crystal & case & method & remark & calculated change in the band gap on doping (between the host-like band edges) [eV] \\
\hline
Sb-doped Zn2SnO4 (P4122) with 3.12% of the Zn sites substituted (7.7×10²⁰ cm⁻³) & periodic array of neutral dopants, site beside 4 O, at the undoped r2SCAN lattice, site symmetry 2, no spin-orbit coupling & r2SCAN & the same calculation in HSE06 missed its lab check & 0.333 \\
P63mc phase of GaN incorporating 2.7×10²¹ Sc atoms per cm³ in place of 6.25% of its Ga atoms & periodic array of neutral dopants, at the undoped r2SCAN lattice, no spin-orbit coupling & LAK on r²SCAN geometries & the same calculation in HSE06 missed its lab check & 0.202 \\
InAlP2 in the P-4m2 structure with 6.25% substitution of Al by Cd (6.8×10²⁰ cm⁻³) & ordered alloy, periodic array of neutral dopants, at the undoped r2SCAN lattice, no spin-orbit coupling & TASK on r²SCAN geometries & the same calculation in HSE06 missed its lab check; the band edge that is followed isn't the host's outermost in this method & -0.021 \\
InAlP2 (P-4m2) with C on 1.56% of the P sites (3.4×10²⁰ cm⁻³) & ordered alloy, periodic array of neutral dopants, at the undoped r2SCAN lattice, no spin-orbit coupling & TASK on r²SCAN geometries & the same calculation in HSE06 missed its lab check; the band edge that is followed isn't the host's outermost in this method & -0.013 \\
InAs (space group F-43m) doped with 5.6×10²⁰ cm⁻³ Mn occupying 3.12% of the In sublattice & periodic array of neutral dopants, at the undoped r2SCAN+rVV10 lattice, no spin-orbit coupling & LAK on r²SCAN geometries & the same calculation in HSE06 missed its lab check & 0.018 \\
heavily zinc-doped AlAs (F-43m, 1.4×10²¹ dopant atoms/cm³ on 6.25% of the aluminum sites) & periodic array of neutral dopants, at the undoped r2SCAN lattice, no spin-orbit coupling & TASK on r²SCAN geometries & the same calculation in HSE06 missed its lab check & -0.060 \\
Zr-doped Zn2SnO4 (P4122) with 3.12% of the Zn sites substituted (7.7×10²⁰ cm⁻³) & periodic array of neutral dopants, site beside 6 O, at the undoped r2SCAN lattice, site symmetry 2, no spin-orbit coupling & TASK on r²SCAN geometries & the same calculation in HSE06 missed its lab check; another form is close in energy, and other methods may prefer it & -0.070 \\
anatase TiO2 (I41/amd) doped with Sb on 6.25% of the Ti sites (1.8×10²¹ cm⁻³) & periodic array of neutral dopants, at the undoped r2SCAN lattice, no spin-orbit coupling & r2SCAN & the same calculation in HSE06 missed its lab check & 0.228 \\
GaP (F-43m) with S on 6.25% of the P sites (1.5×10²¹ cm⁻³) & periodic array of neutral dopants, at the undoped r2SCAN lattice, no spin-orbit coupling & LAK on r²SCAN geometries & the same calculation in HSE06 missed its lab check & 0.037 \\
2H-WSe2 (P63/mmc) with Te on 6.25% of the Se sites (2.0×10²¹ cm⁻³) & bulk layered crystal, periodic array of neutral dopants, at the undoped r2SCAN+rVV10 lattice, no spin-orbit coupling & LAK on r²SCAN+rVV10 geometries & the same calculation in HSE06 missed its lab check & -0.043 \\
O-doped 3C-SiC (F-43m) with 3.12% of the C sites substituted (1.5×10²¹ cm⁻³) & periodic array of neutral dopants, at the undoped r2SCAN lattice, site symmetry 3m, no spin-orbit coupling & HSE06 on r²SCAN geometries & this method missed its lab check; another form is close in energy, and other methods may prefer it & -0.050 \\
GaAs (F-43m) with Zr on 6.25% of the Ga sites (1.4×10²¹ cm⁻³) & periodic array of neutral dopants, at the undoped r2SCAN lattice, no spin-orbit coupling & TASK on r²SCAN geometries & not checked against measurements & 0.338 \\
P63mc phase of GaN incorporating 2.7×10²¹ Ti atoms per cm³ in place of 6.25% of its Ga atoms & periodic array of neutral dopants, at the undoped r2SCAN lattice, site symmetry m, no spin-orbit coupling & TASK on r²SCAN geometries & the same calculation in HSE06 missed its lab check; another form is close in energy, and other methods may prefer it; dopant states pin the Fermi level, so the carrier count is an estimate & 0.211 \\
InSb (F-43m) with Cd on 6.25% of the In sites (9.0×10²⁰ cm⁻³) & periodic array of neutral dopants, at the undoped r2SCAN+rVV10 lattice, no spin-orbit coupling & LAK on r²SCAN geometries & the same calculation in HSE06 missed its lab check & 0.008 \\
heavily calcium-doped InAs (F-43m, 1.1×10²¹ dopant atoms/cm³ on 6.25% of the indium sites) & periodic array of neutral dopants, at the undoped r2SCAN+rVV10 lattice, no spin-orbit coupling & HSE06 on r²SCAN geometries & this method missed its lab check & 0.233 \\
InP (space group F-43m) doped with 3.1×10²⁰ cm⁻³ Sc occupying 1.56% of the In sublattice & periodic array of neutral dopants, at the undoped r2SCAN+rVV10 lattice, no spin-orbit coupling & TASK on r²SCAN geometries & the same calculation in HSE06 missed its lab check & 0.061 \\